{"formula": "Cd3Zn4O7", "sg": "Cm, No. 8", "case": "point defect Y_Zn (site 4 of 4), on 1 of 8 sublattice sites", "xc": "r²SCAN", "lattice constant a [Å]": 14.89, "lattice constant b [Å]": 3.387, "lattice constant c [Å]": 8.381, "mean distance from the doped site to its 4 nearest neighbours [Å]": 2.149, "change in volume per atom [%]": 3.928}
{"formula": "LaTiSb2", "sg": "P4/nmm, No. 129", "case": "(101) surface, 11.9 Å thick", "xc": "r2SCAN+SOC", "theoretical band gap [eV]": 0.00}
{"formula": "Sr2CaInN", "sg": "P4/mmm", "case": "Ba substituting for Sr, 1 in 12", "xc": "HSE06", "substitution energy [eV]": 0.32}
{"formula": "Sr3Pt7Zn2", "sg": "C2/m, No. 12", "case": "point defect Ga_Zn, on 1 of 6 sublattice sites", "xc": "r²SCAN", "density of states within about 0.4 eV of the Fermi level [states/eV per atom]": 0.425}
{"formula": "PtPdS4", "sg": "P21/c, No. 14", "case": "point defect I_S (next to 2 Pd and 1 S), 6.25% I substitution", "xc": "rVV10", "net spin moment of the cell [μB]": 1, "largest spin moment on one atom [μB]": 0.377}
{"formula": "Pt2AuCu", "sg": "R-3m, No. 166", "xc": "PET-OMAD-S (machine-learned potential)", "remark": "without LO-TO splitting", "highest zone-center phonon [cm⁻¹]": 240}
{"formula": "MgMoF5", "sg": "C2/c, No. 15", "case": "point defect Na_Mg, on 1 of 4 sublattice sites", "xc": "HSE06", "remark": "not the ground state; doubtful: the k-mesh, or the interpolation on it, may be too coarse", "theoretical gap between filled and empty levels [eV]": 0.212}
{"formula": "4H-Ge", "sg": "P63/mmc", "case": "(10-11) surface, 10.9 Å film, hydrogen-capped", "xc": "LDA", "ionization energy [eV]": 4.52}
{"formula": "Ag2CO3", "sg": "P-6, No. 174", "case": "point defect In_C (site 3 of 3), on 1 of 6 sublattice sites", "xc": "EV93", "net spin moment of the cell [μB]": 1.001, "largest spin moment on one atom [μB]": 0.066}
{"formula": "Cu3Sn", "sg": "P63/mmc, No. 194", "xc": "HSE06", "density of states within about 0.4 eV of the Fermi level [states/eV per atom]": 0.208}
{"formula": "RaHN", "sg": "I4mm, No. 107", "case": "point defect C_N, on 1 of 8 sublattice sites", "xc": "SCAN+rVV10", "net spin moment of the cell [μB]": 1, "largest spin moment on one atom [μB]": 0.399}
{"formula": "Sc4Pd2AuGa", "sg": "R-3m, No. 166", "xc": "r²SCAN", "volume [Å³ per atom]": 18.5}
{"formula": "SnS2", "sg": "R-3m, No. 166", "case": "2D slab, 1-layer slab", "experimental value": "SnS2 (P-3m1): ionisation energy = 6.44 eV (single crystal, 300 K, slight surface contamination, possible band bending, XPS)", "xc": "r2SCAN+D3(BJ)", "ionization energy [eV]": 7.11}
{"formula": "Pd3Cu7", "sg": "C2/m, No. 12", "xc": "PBEsol", "volume [Å³ per atom]": 12.4}
{"formula": "Cs2NaMnH6", "sg": "P-3m1, No. 164", "case": "(11-20) surface, 12.4 Å thick", "xc": "MS0", "electron affinity [eV]": 1.37}
{"formula": "Y2ZnAl", "sg": "Amm2", "case": "Li substituting for Zn, 1 in 6", "xc": "PET-OMAD-S (machine-learned potential)", "substitution energy [eV]": 1.03}
{"formula": "Ti2MnSeS5", "sg": "Cm, No. 8", "xc": "r2SCAN+rVV10", "largest spin moment on one atom [μB]": 3.092, "energy of mixing from Ti2MnSe6 and Ti2MnS6 in the C2/m structure [meV/atom]": -7.299}
{"formula": "YRhAl4Ge2", "sg": "R-3m", "xc": "LDA", "density of states within about 0.2 eV of the Fermi level [states/eV per atom]": 0.270}
{"formula": "Ca2PtAu", "sg": "P21/m, No. 11", "case": "(010) surface, 8.8 Å thick", "xc": "MS0", "work function [eV]": 3.04}
{"formula": "GaNbO4", "sg": "P2/c, No. 13", "case": "(001) surface, 12.4 Å thick", "xc": "TM", "ionization energy [eV]": 6.85}
{"formula": "Sc5CuZn4", "sg": "P4/mmm, No. 123", "xc": "optPBE-vdW", "remark": "doubtful: it includes the strain energy of another functional's geometry", "formation energy [eV per atom]": -0.37}
{"formula": "Mo4S5Te3", "sg": "Pm, No. 6", "xc": "GW (G₀W₀@r2SCAN)", "theoretical widest gap near the Fermi level [eV]": 1.021, "theoretical gap between filled and empty levels [eV]": 1.021}
{"formula": "Ta4NbMo5", "sg": "P4/mmm, No. 123", "case": "(110) surface, 6.8 Å thick", "xc": "r²SCAN", "work function [eV]": 4.70}
{"formula": "HfZrSSe3", "sg": "P2/m", "case": "neutral Hf interstitial, 24-atom cell", "xc": "r2SCAN+D3(BJ)", "theoretical gap between filled and empty levels [eV]": 0.000}
{"formula": "TiPdZnAl", "sg": "F-43m", "case": "(110) surface, 4.4 Å film", "xc": "HSE06", "theoretical band gap [eV]": 0.00}
{"formula": "Ru6ZnSi5", "sg": "C2/m, No. 12", "xc": "r2SCAN+rVV10", "density of states within about 0.4 eV of the Fermi level [states/eV per atom]": 0.280}
{"formula": "H2I3", "sg": "Fdd2", "case": "S substituting for I (site 1 of 2), 1 in 18", "xc": "optPBE-vdW", "remark": "doubtful", "density of states within about 0.4 eV of the Fermi level [states/eV per atom]": 0.438}
{"formula": "Hf2Se", "sg": "P63/mmc, No. 194", "case": "(0001) surface, 12.2 Å thick", "xc": "optB88-vdW", "remark": "doubtful: it includes the strain energy of another functional's geometry", "surface energy [J/m²]": 2.63}
{"formula": "Cs2Ca2PAs", "sg": "P4mm, No. 99", "case": "point defect V_Cs^{0} (next to 4 As, 4 Ca, 4 Cs and 2 P), simulation box of 48 atoms", "xc": "r²SCAN", "theoretical widest gap near the Fermi level [eV]": 2.115, "theoretical gap between filled and empty levels [eV]": 0.000}
{"formula": "RbLaS2", "sg": "R-3m, No. 166", "case": "(11-20) surface, 4.3 Å thick", "xc": "r2SCAN+D4", "electron affinity [eV]": 1.55}
{"formula": "CoNi2CuAl4", "sg": "R-3m, No. 166", "xc": "r2SCAN+rVV10", "density of states within about 0.4 eV of the Fermi level [states/eV per atom]": 0.357}
{"formula": "HfGe4SiN8", "sg": "R3m, No. 160", "case": "point defect V_N^{0} (next to 4 Ge), simulation box of 28 atoms", "xc": "revTPSS", "theoretical gap between filled and empty levels [eV]": 0.000}